{"formula": "ε-CoSi(001)", "case": "slab thickness = 4.4 Å", "xc": "DFT (PBEsol)", "remark": "doubtful: it includes the strain energy of another functional's geometry", "specific surface energy [J/m²]": 2.21}
{"formula": "Ag1 Li2 Pd1(110)", "sg": "Fm3̄m", "case": "slab thickness = 8.4 Å", "xc": "vdW-DF-cx", "remark": "doubtful: it includes the strain energy of another functional's geometry", "specific surface energy [J/m²]": 0.96}
{"formula": "CaSrF4", "sg": "R-3m", "case": "(11-20) surface, 5.9 Å film", "xc": "PBE+D3(BJ)", "specific surface energy [J/m²]": 0.87}
{"formula": "Al2 Ga3 In1 P6", "sg": "Cm", "xc": "DFT (PBEsol)", "ΔEf [eV atom⁻¹]": -0.25}